AlNi in Pm-3m, cubic, isotropic in-plane tensile strain, (100) orientation, out-of-plane lattice spacing optimized by r2SCAN meta-GGA → in-plane Cauchy stress (σ_1 + σ_2)/2 under 0.8% biaxial strain 1.56 GPa, in-plane Cauchy stress (σ_1 + σ_2)/2 under 2% biaxial strain 4.02 GPa, in-plane Cauchy stress (σ_1 + σ_2)/2 under 4% biaxial strain 7.99 GPa, in-plane Cauchy stress (σ_1 + σ_2)/2 under 6% biaxial strain 11.9 GPa
CoSi₂ in Fm-3m, cubic, C1 (fluorite) structure, balanced biaxial tensile strain in (111), out-of-plane lattice spacing relaxed by r2SCAN meta-GGA (remark: past the first instability in r2SCAN) → in-plane Cauchy stress (σ_1 + σ_2)/2 under 18% biaxial strain 33.3 GPa, in-plane Cauchy stress (σ_1 + σ_2)/2 under 20% biaxial strain 33.3 GPa, in-plane Cauchy stress (σ_1 + σ_2)/2 under 22% biaxial strain 32.9 GPa, in-plane Cauchy stress (σ_1 + σ_2)/2 under 24% biaxial strain 32.3 GPa
InP in F-43m, cubic, isotropic in-plane tensile strain, (111) orientation, out-of-plane lattice spacing optimized by DFT (PBEsol) → in-plane Cauchy stress (σ_1 + σ_2)/2 under 12% biaxial strain 10.4 GPa, in-plane Cauchy stress (σ_1 + σ_2)/2 under 14% biaxial strain 11.0 GPa, in-plane Cauchy stress (σ_1 + σ_2)/2 under 16% biaxial strain 11.4 GPa, in-plane Cauchy stress (σ_1 + σ_2)/2 under 18% biaxial strain 11.7 GPa, in-plane Cauchy stress (σ_1 + σ_2)/2 under 20% biaxial strain 11.8 GPa, in-plane Cauchy stress (σ_1 + σ_2)/2 under 22% biaxial strain 11.7 GPa
C in Fd-3m, in biaxial tension in (100), equal strains in the plane, free along its normal by DFT (PBEsol) → in-plane Cauchy stress (σ_1 + σ_2)/2 under 24% biaxial strain 114.8 GPa, in-plane Cauchy stress (σ_1 + σ_2)/2 under 26% biaxial strain 115.3 GPa, in-plane Cauchy stress (σ_1 + σ_2)/2 under 28% biaxial strain 115.1 GPa, in-plane Cauchy stress (σ_1 + σ_2)/2 under 30% biaxial strain 114.3 GPa, in-plane Cauchy stress (σ_1 + σ_2)/2 under 32% biaxial strain 113.1 GPa, in-plane Cauchy stress (σ_1 + σ_2)/2 under 34% biaxial strain 111.5 GPa
Ga2O3 in C2/m, β-gallia-type structure, axes b < c < a, β = 104°, in biaxial tension in (001), equal strains in the plane, free along its normal by RPBE → in-plane Cauchy stress (σ_1 + σ_2)/2 under 0.8% biaxial strain 2.41 GPa, in-plane Cauchy stress (σ_1 + σ_2)/2 under 2% biaxial strain 5.90 GPa, in-plane Cauchy stress (σ_1 + σ_2)/2 under 4% biaxial strain 11.2 GPa